Crystal & Case & Functional & Remark & Result \\
\hline
slab model of the monoclinic ZrO$_{2}$ (001) surface (P21/c, free-standing, 6 cation layers) & NH substituted for O on both faces, 1 per face per 27 Å² cell & one-shot HSE06 on r2SCAN+rVV10 orbitals and geometries & not checked against measurements & surface energy (mean of both faces, relative to the crystal and free NH3 and H2O at 0 K) 2.13 J/m2; energy relative to the bulk monoclinic (P21/c) phase and free NH3 and H2O at 0 K 595.0 meV per cation; energy change from the bare film (per O replaced by NH, taking up NH3 and giving off H2O, negative if favorable) 1.097 eV \\
vacuum-separated HfO$_{2}$ (010) slab containing 6 cation planes and constructed from the non-centrosymmetric orthorhombic structure (space group Pca2_1) & polar axis along c, 4 H$_{2}$O adsorbed on each surface per 26 Å² cell & HSE06 on r2SCAN+rVV10 geometries & the same calculation in r2SCAN+rVV10 missed its lab check & surface energy (mean of both faces, relative to the crystal and free H2O at 0 K) -0.68 J/m2; energy change from the bare film (per H2O taken up, negative if favorable) -1.070 eV \\
vacuum-separated Hf$_{0.5}$Zr$_{0.5}$O$_{2}$ (100) slab containing 2 cation planes and constructed from the non-centrosymmetric orthorhombic structure (space group Pca2_1) & polar along c, Hf and Zr ordered in alternate layers, after adsorption of 2 H$_{2}$O on each face of the 26 Å² cell & r2SCAN+rVV10 & this method missed its lab check & surface energy (mean of both faces, relative to the crystal and free H2O at 0 K) -0.08 J/m2 \\